First-principles data

According to optB88-vdW//rev-vdW-DF2, the dissociation of adsorbed acac into adsorbed CH3C(O)CHC(CH2)O and H on Ru(0001) (acac: acetylacetonate) (remark: not checked against measurements) has a reaction energy (each species adsorbed separately) of -0.45 eV.
According to optB88-vdW//r²SCAN+rVV10, the reaction FC6H4NH2 → C6H5FN* + H* (by N-H scission) on a-Al2O3 with a surface OH coverage of 7.2 per nm² (lateral cell area: 1.11 nm²) (remark: not checked against measurements; one patch of a glass that a learned potential made; the slab has a lower form) has a reaction energy (from the separated reactants to the adsorbed products) of -0.64 eV.
According to rev-vdW-DF2, the CH3NC* ⟶ CH2NC* + H* dissociation on the mixed Ru/Si-terminated (110) facet of RuSi (CsCl type) (remark: not checked against measurements) has a reaction energy (each species adsorbed separately) of 0.76 eV.
At the RPBE//r²SCAN+rVV10 level, the reaction Br* + H* → HBr(g) (recombinative desorption) at two neighbouring top atoms (Si-Br and Ge-H) on otherwise H-passivated Si(111) surface (1.15 nm² slab cell) (remark: not checked against measurements; a state with two lone dangling bonds may have a lower, spin-polarized form) shows a reaction energy (to the separated products) of 2.50 eV, a reaction energy (to the adsorbed products, before desorption) of 2.36 eV and a desorption energy of the gaseous product of 0.13 eV.
At the RPBE//rev-vdW-DF2 level, the reaction C2H5* → CH3CH* + H* on Mo(321) (remark: not checked against measurements) shows a reaction energy (each species adsorbed separately) of 0.10 eV.
According to optB88-vdW//r²SCAN+rVV10, the reaction WF6 → WF5* + F* at a full inhibitor layer of acetylacetone (enol) (bound by Hacac + NH2* → C5H7O2* + NH3; 3.4 per nm²), less one molecule per cell, on amorphous Si3N4 film surface with NH2 and NH site densities of 4.3 and 4.3 nm⁻², respectively (lateral cell area: 1.16 nm²) (remark: not checked against measurements; a product has no bond to the surface, and might desorb; a surface atom is drawn up, over an unknown barrier; its edge-sharing tetrahedra may be unusually reactive; one patch of a glass that a learned potential made; the slab has a lower form) has a reaction energy (from the separated reactants to the adsorbed products) of -1.31 eV.
According to rev-vdW-DF2//r²SCAN+rVV10, the reaction [C4H3S]* + MoO2Cl2 → Cl* + [C4H3S]MoO2Cl* at a full inhibitor layer of thiophene (bound by thiophene → C4H3S* + ½ H2; 3.9 per nm²) on bare TiN(100) (1.78 nm² cell) (remark: not checked against measurements; its electronic state is in doubt; other bonds change too) has a reaction energy (from the separated reactants to the adsorbed products) of -1.82 eV.
According to optB88-vdW//rev-vdW-DF2, the reaction Sc(cyclo[C(CH2)CHCHCHCH])(MeCp)* → Sc(MeCp)* + cyclo[C(CH2)CHCHCHCH]* on Al/Sc-terminated Al3Sc(111) (remark: this method puts whole depositions too far uphill) has a reaction energy (each species adsorbed separately) of -0.05 eV.
At the rev-vdW-DF2 level, the reaction HI* + O* → OH* + I* on Ni/Si-terminated NiSi(010) (axes b < a < c) (remark: not checked against measurements) shows a reaction energy (each species adsorbed separately) of -1.11 eV.
At the r²SCAN+rVV10 level, the reaction O-H* + SiH2I2 → O-SiH2I* + HI on a-SiO2 with a surface OH coverage of 4.1 per nm² (lateral cell area: 1.45 nm²) (remark: not checked against measurements; one patch of a glass that a learned potential made; the slab has a lower form) shows a reaction energy (from the separated reactants to the adsorbed products) of -0.64 eV, a reaction energy (from the separated reactants to the separated products) of -0.38 eV and a desorption energy of the gaseous product of 0.25 eV.
According to rev-vdW-DF2//r²SCAN+rVV10, the reaction Si-H* + Si3H8 → Si-SiH3* + SiH3(SiH3) on dimerized Si(100)-(2×1) surface saturated with one H atom per dimer atom (lateral cell area: 1.18 nm²) (remark: not checked against measurements) has a reaction energy (from the separated reactants to the adsorbed products) of -0.46 eV, a reaction energy (from the separated reactants to the separated products) of -0.26 eV and a desorption energy of the gaseous product of 0.20 eV.
According to r²SCAN+rVV10//rev-vdW-DF2, Rh(CH2CHCH2)3(ads) → Rh(CH2CHCH2)2(CH2CCH2)(ads) + H(ads) on Si-terminated RhSi(011) (MnP type, axes b < a < c) (remark: this method puts whole depositions too far uphill) has a reaction energy (each species adsorbed separately) of -1.39 eV.
At the optB88-vdW//r²SCAN+rVV10 level, the reaction SiMe3(NMe2) → SiC5H15N(H)* (in which the surface's O-H bond parts, with what it took from the surface in brackets; SiMe3(NMe2) = (dimethylamino)trimethylsilane) on amorphous TiO2 with 4.1 OH per nm² (1.46 nm² cell) (remark: not checked against measurements; one patch of a glass that a learned potential made) shows a reaction energy (from the separated reactants to the adsorbed products) of -1.80 eV.
According to rev-vdW-DF2, the reaction Ir(CH2CHCHCH2)(Cp)* → Ir(CH2CHCHCH2)* + (Cp)* on Ir(211) (remark: this method puts whole depositions too far uphill) has a reaction energy (each species adsorbed separately) of -1.84 eV.
At the rev-vdW-DF2//r²SCAN+rVV10 level, the etch step *WF3 + *F → WF4(g) (the W is an adatom, and takes F from the terrace) on W(110) at a terrace loading of 8.0 F/nm² (lateral cell area of 1.13 nm²) (remark: not checked against measurements) shows a reaction energy (to the adsorbed products, before desorption) of 0.13 eV.
According to r²SCAN+rVV10//rev-vdW-DF2, the elementary step PFO* + * → PF* + O* on Rh(211) (remark: not checked against measurements; the slab's lower magnetic state isn't used) has a reaction energy (each species adsorbed separately) of -0.46 eV.